Task: estimate the PBEsol on HSE06 geometries result for Be on C's site next to O on C's site in C (space group Fd-3m) (charge +1, spin 1/2, about Cs symmetry).
Answer: spin population summed over all Be atoms 0.10 electrons, spin population summed over all C atoms 0.90 electrons and spin population summed over all O atoms 0.01 electrons